Simulation summary

With GGA-PBE, we obtain for monoclinic Al2GaN3 in No. 6 (uniaxial strain ∥ [010]: +0.5%) a lattice constant a of 5.436 Å, a lattice constant b of 3.165 Å, a lattice constant c of 7.703 Å, a density of 4.153 g/cm³, a mean distance to the nearest neighbour of 1.913 Å and a shortest distance from N to its first shell of neighbours of 1.898 Å.
With GGA-PBE, we obtain for Al2O3 in R3m (-0.75% uniaxial strain along [11-20]) a lattice constant a of 3.039 Å, a lattice constant c of 17.52 Å, a density of 3.648 g/cm³, a mean distance to the nearest neighbour of 1.879 Å, a shortest distance from O to its first shell of neighbours of 1.749 Å and a longest distance from O to its first shell of neighbours of 2.019 Å. Measurements on unstrained Al2O3 (phase not stated) find a density of 3.9 g/cm³ (fiber).
Calculations on Ga5As4Sb in Imm2 (+1% biaxial strain in the (010) plane) with GGA-PBEsol yield a lattice constant a of 4.114 Å, a lattice constant b of 20.24 Å, a lattice constant c of 5.797 Å, a density of 5.298 g/cm³, a mean distance to the nearest neighbour of 2.475 Å and a shortest distance from As to its first shell of neighbours of 2.456 Å.
With GGA-PBEsol, we obtain for monoclinic Ge2SiN4 in No. 9 (biaxial ε∥ = -1.5%, (010) plane) a lattice constant a of 6.652 Å, a lattice constant b of 9.578 Å, a lattice constant c of 5.719 Å, a density of 5.129 g/cm³, a mean distance to the nearest neighbour of 1.777 Å and a shortest distance from Si to its first shell of neighbours of 1.740 Å.
With GGA-PBEsol, we obtain for La2CoO4 in I4/mmm (+1% biaxial strain in the (001) plane) a lattice constant a of 3.805 Å, a lattice constant c of 12.56 Å, a density of 7.320 g/cm³, a mean distance to the nearest neighbour of 2.119 Å, a shortest distance from Co to its first shell of neighbours of 1.902 Å and a longest distance from Co to its first shell of neighbours of 1.902 Å.
With GGA-PBEsol, we obtain for monoclinic CuCo7 in No. 12 (uniaxial strain ∥ [001]: -1%) a lattice constant a of 7.781 Å, a lattice constant b of 3.511 Å, a lattice constant c of 6.909 Å, a density of 9.342 g/cm³, a mean distance to the nearest neighbour of 2.431 Å and a shortest distance from Cu to its first shell of neighbours of 2.460 Å.
Calculations on tetragonal Sn2Sc2Ca in No. 99 (at 4 gigapascals) with GGA-PBEsol yield a lattice constant a of 4.748 Å, a lattice constant c of 6.750 Å, a density of 4.010 g/cm³, a mean distance to the nearest neighbour of 2.810 Å, a shortest distance from Sn to its first shell of neighbours of 2.738 Å and a longest distance from Sn to its first shell of neighbours of 2.940 Å.
With GGA-PBE, we obtain for Cr21Ga2C6 in Fm-3m a lattice constant a of 10.62 Å.
With GGA-PBEsol, we obtain for GeSi2N4 in Pm (-1.5% biaxial strain in the (001) plane) a lattice constant a of 7.642 Å, a lattice constant b of 2.922 Å, a lattice constant c of 7.812 Å, a density of 4.031 g/cm³, a mean distance to the nearest neighbour of 1.746 Å and a shortest distance from Ge to its first shell of neighbours of 1.782 Å.
With r²SCAN, we obtain for orthorhombic In4Au in No. 68 (biaxial ε∥ = -2%, (010) plane) a lattice constant a of 6.301 Å, a lattice constant b of 12.40 Å, a lattice constant c of 6.298 Å, a density of 8.855 g/cm³, a mean distance to the nearest neighbour of 2.853 Å and a shortest distance from Au to its first shell of neighbours of 2.853 Å.
With GGA-PBEsol, we obtain for Mo3CrN4 in C2/m (at 10 GPa) a lattice constant a of 4.811 Å, a lattice constant b of 2.771 Å, a lattice constant c of 10.93 Å, a density of 9.023 g/cm³ and a mean distance to the nearest neighbour of 2.089 Å.
With GGA-PBEsol, we obtain for Sn2HfTiO6 in P4/mmm a lattice constant a of 4.020 Å, a lattice constant c of 7.951 Å, a density of 7.233 g/cm³ and a mean distance to the nearest neighbour of 2.126 Å.
Calculations on a 2D sheet of C with r²SCAN yield a lattice constant a of 2.458 Å, a mean distance to the nearest neighbour of 1.419 Å, a height between the outermost atoms of 0.000 Å, a shortest distance from C to its first shell of neighbours of 1.419 Å and a longest distance from C to its first shell of neighbours of 1.419 Å.
With GGA-PBEsol, we obtain for rhombohedral MgCaOS in No. 160 a lattice constant a of 3.519 Å, a lattice constant c of 17.32 Å, a density of 3.017 g/cm³, a mean distance to the nearest neighbour of 2.411 Å, a shortest distance from Mg to its first shell of neighbours of 2.387 Å and a longest distance from Mg to its first shell of neighbours of 2.487 Å.
Calculations on trigonal WZrSnSe6 in No. 156 (at 4 gigapascals) with rev-vdW-DF2 yield a lattice constant a of 3.604 Å, a lattice constant c of 17.49 Å, a density of 7.324 g/cm³, a mean distance to the nearest neighbour of 2.628 Å, a shortest distance from Zr to its first shell of neighbours of 2.649 Å and a longest distance from Zr to its first shell of neighbours of 2.657 Å.
Calculations on trigonal Zn2HgCdSe4 in No. 156 (ordered, space group P3m1, 40% unlike pairs) with GGA-PBEsol yield a lattice constant a of 4.137 Å, a lattice constant c of 13.71 Å, a density of 6.206 g/cm³ and a mean distance to the nearest neighbour of 2.498 Å.
Calculations on orthorhombic W2GeSi3 in No. 65 (uniaxial strain ∥ [100]: -1%) with GGA-PBEsol yield a lattice constant a of 6.394 Å, a lattice constant b of 15.83 Å, a lattice constant c of 3.238 Å, a density of 10.63 g/cm³, a mean distance to the nearest neighbour of 2.612 Å and a shortest distance from W to its first shell of neighbours of 2.602 Å.
With r²SCAN, we obtain for Pb2ScTaO6 in P4/mmm (at 4 GPa) a lattice constant a of 4.029 Å, a lattice constant c of 8.130 Å, a density of 9.265 g/cm³, a mean distance to the nearest neighbour of 2.132 Å, a shortest distance from Pb to its first shell of neighbours of 2.694 Å and a longest distance from Pb to its first shell of neighbours of 3.039 Å.
With r²SCAN, we obtain for rhombohedral Ti4HfC2N3 in No. 160 (biaxial ε∥ = -0.5%, (0001) plane) a lattice constant a of 3.062 Å, a lattice constant c of 37.56 Å, a density of 7.122 g/cm³, a mean distance to the nearest neighbour of 2.148 Å, a shortest distance from Ti to its first shell of neighbours of 2.122 Å and a longest distance from Ti to its first shell of neighbours of 2.186 Å.
With GGA-PBEsol, we obtain for tetragonal NbO2 in No. 141 (biaxial ε∥ = +3%, (001) plane) a lattice constant a of 4.122 Å, a lattice constant c of 8.627 Å, a density of 5.660 g/cm³, a mean distance to the nearest neighbour of 2.062 Å, a shortest distance from Nb to its first shell of neighbours of 2.062 Å and a longest distance from Nb to its first shell of neighbours of 2.110 Å. Experiment gives unstrained NbO2 (tetragonal, I41/a) a density of 5.9 g/cm³ (theoretical density).
Calculations on rhombohedral Nb2Ti3N5 in No. 166 (at 3 gigapascals) with DFT-LDA yield a lattice constant a of 2.982 Å, a lattice constant c of 37.09 Å, a density of 6.967 g/cm³, a mean distance to the nearest neighbour of 2.102 Å, a shortest distance from N to its first shell of neighbours of 2.080 Å and a longest distance from N to its first shell of neighbours of 2.172 Å.
With GGA-PBE, we obtain for wurtzite HgTe in No. 186 (biaxial ε∥ = +1.2%, (11-20) plane) a lattice constant a of 4.731 Å, a lattice constant c of 7.810 Å, a density of 7.285 g/cm³, a mean distance to the nearest neighbour of 2.889 Å, a shortest distance from Hg to its first shell of neighbours of 2.889 Å and a longest distance from Hg to its first shell of neighbours of 2.909 Å. Experiment gives unstrained HgTe (cubic, F-43m) a density of 8120 kg/m³.
Calculations on trigonal GaInP2 in No. 156 (biaxial ε∥ = -0.8%, (0001) plane) with GGA-PBEsol yield a lattice constant a of 3.954 Å, a lattice constant c of 6.619 Å, a density of 4.567 g/cm³, a mean distance to the nearest neighbour of 2.398 Å, a shortest distance from Ga to its first shell of neighbours of 2.353 Å and a longest distance from Ga to its first shell of neighbours of 2.402 Å.
Calculations on AlBN2 in P-6m2 (at 8 GPa) with PBE+D3(BJ) yield a lattice constant a of 2.842 Å, a lattice constant c of 5.886 Å, a density of 2.653 g/cm³, a mean distance to the nearest neighbour of 1.641 Å, a shortest distance from N to its first shell of neighbours of 1.641 Å and a longest distance from N to its first shell of neighbours of 1.641 Å.